{"compound": "Co substituting for Ni at the Σ3 (111)[1-10] symmetric tilt grain boundary in CsCl-type NiAl", "system": "7.04 at/nm² of solute", "method": "DFT-r2SCAN", "nearest-neighbor Co-Al distance (shortest) [Å]": 2.48, "nearest-neighbor Co-Ni distance (shortest) [Å]": 2.75, "net atomic charge of the Co solute from Bader analysis [e]": -1.65, "dilation normal to the GB plane relative to the clean GB [Å]": 0.00}
{"compound": "Co on the Al site at the Σ5 (310)[001] symmetric tilt grain boundary of L1_2 Al₃Sc", "system": "0.95 at/nm² of solute", "method": "DFT-r2SCAN", "nearest-neighbor Co-Al distance (shortest) [Å]": 2.37, "dilation normal to the GB plane relative to the clean GB [Å]": -0.08}